Computed values

| formula | symmetry | functional | E_g,dir − E_g (HSE06+SOC) [eV] | HSE06 band gap reduction due to spin-orbit coupling [eV] |
|---|---|---|---|---|
| Sb2TeSe2 | R-3m | HSE06 with spin-orbit coupling | 0.00 | 0.22 |